First-principles data

half-Heusler TaIrGe (+1% equibiaxial strain in (110)) was studied in PBEsol, where its strain-induced change in total energy equals 3.716 meV atom⁻¹ and its average in-plane normal stress (+ tensile, − compressive) equals 3.313 GPa.